DFT results

## Mo (#229), Cr substituting for Mo at the unstable stacking fault for 1/2[1-11] slip on (110)
DFT (r2SCAN) results
μ(Cr) at the nearest site to the fault plane: 2.34 μB
magnetic moment of Cr far from the fault: 0.68 μB

## Al3Sc (Pm-3m), Cr on Sc's site at the superlattice intrinsic stacking fault on (111), with a shift of 1/3[-1-12]
DFT (r2SCAN) results
μ(Cr) at the nearest site to the fault plane: 3.21 μB
magnetic moment of Cr far from the fault: 3.13 μB

## IrAl intermetallic (#221), chromium on an iridium site at an antiphase domain boundary lying on (110), with a shift of 1/2[1-11], after sliding sideways from the ideal structure
DFT (r2SCAN) results
μ(Cr) at the nearest site to the fault plane: 3.35 μB
magnetic moment of Cr far from the fault: 2.89 μB

## RuAl intermetallic (#221), chromium on an aluminum site at an antiphase domain boundary lying on (110), with a shift of 1/2[1-11], after sliding sideways from the ideal structure
DFT (r2SCAN) results
μ(Cr) at the nearest site to the fault plane: 2.09 μB